Computed values

- Hg4AgF10 in C2/m, monoclinic: r2SCAN shifted to the HSE06 gap RI at 589 nm (vibration direction 47° from a) 1.80, b-axis refractive index at 589 nm 1.80, refractive index (589 nm, 41° from c) 1.90
- C6H7IO3 in P2_1, monoclinic: r2SCAN+rVV10 effective mass of electrons 3.20 m_0
- PaY3Tl4Te8 in R-3m, rhombohedral: r2SCAN+rVV10 magnetic moment 0.00 Bohr magnetons per atom
- In4Pd17Se4 in I4/m, tetragonal: DFT-r2SCAN second-order elastic constant C16 4.7 GPa
- Ru4Ta3Ti in Pmmm, orthorhombic: DFT-r2SCAN CIE L* 77, a* value -2, CIE b* -5, CIELAB chroma C* 5
- PdCuTlF5 in Imma, orthorhombic: r2SCAN+U energy above the ground-state hull 19 meV atom⁻¹, ρ 6.29 g/cm3, formation energy per atom including spin-orbit coupling -1.718 eV atom⁻¹
- MgCd3Se4O12 in P-1, triclinic: DFT-r2SCAN hole mass 24° off the a-axis 3.0 m_0, m_h* at 22° from [01−1] 7.3 m_0, m_h* at 23° from [011] 12 m_0
- Au3Cs6H2Cl in C2/m, monoclinic: r2SCAN+rVV10 nearest-neighbour bond length d(Cs–H) 3.18 Å, nearest-neighbour bond length d(Cs–Cl) 3.39 Å, nearest-neighbour bond length d(Cs–Au) 3.48 Å